cubic AlP | HSE06@PBE | calculated energy band gap 2.34 eV; vs expt.: band gap 2.52 eV
WZ AlAs, ε_biax = -1.5% in the (0001) plane | LDA | out-of-plane strain normal to (0001) 0.765 %